[HSE] AgIF6 [Fm-3m, cubic], platinum atom occupying a silver lattice site (Pt_Ag), substitution level 1/4 (remark: doubtful): calculated widest DOS gap near the Fermi level EF = 2.208 eV, total magnetic moment per cell = 0.000 μ_B, largest atomic spin magnetic moment = 0.000 μ_B
[HSE] aluminium niobate [C2/c, monoclinic], neutral niobium antisite on the aluminum site (Nb_Al), 24-site supercell: calculated widest DOS gap near the Fermi level EF = 2.369 eV, calculated highest occupied to lowest unoccupied eigenvalue gap = 0.045 eV, total magnetic moment per cell = 2 μ_B
[DD-PBE0] B-V2O5 [C2/c], Pt substituting for V, 25% Pt: calculated widest DOS gap near the Fermi level EF = 0.859 eV, total magnetic moment per cell = 0.996 μ_B, largest atomic spin magnetic moment = 0.410 μ_B; vs experiment: V2O5 (phase not stated): optical gap = 2.2 eV (undoped)
[HSEsol] Ga2Al2N3P [Cmm2, orthorhombic]: calculated widest DOS gap near the Fermi level EF = 0.807 eV, calculated highest occupied to lowest unoccupied eigenvalue gap = 0.807 eV
[B1WC] Hg3S2F2 [I2_13, cubic], oxygen atom occupying a fluorine lattice site (O_F), with 6.25% oxygen (remark: doubtful: the k-mesh, or the interpolation on it, may be too coarse): calculated widest DOS gap near the Fermi level EF = 1.323 eV, calculated highest occupied to lowest unoccupied eigenvalue gap = 1.323 eV
[HSE] FrSnTe3 [P-1, triclinic], bismuth atom occupying a tin lattice site (Bi_Sn), substitution level 1/6: calculated widest DOS gap near the Fermi level EF = 1.197 eV, calculated highest occupied to lowest unoccupied eigenvalue gap = 0.000 eV
[HSE] Rb3PoH [R-3m, rhombohedral]: calculated widest DOS gap near the Fermi level EF = 2.791 eV, calculated highest occupied to lowest unoccupied eigenvalue gap = 2.791 eV
[HSE] boron nitride [F-43m, cubic], iron atom occupying a boron lattice site (Fe_B), substitution level 1/27 (remark: doubtful): calculated widest DOS gap near the Fermi level EF = 2.911 eV; vs experiment: undoped BN (cubic, F-43m): band gap = 6.0 eV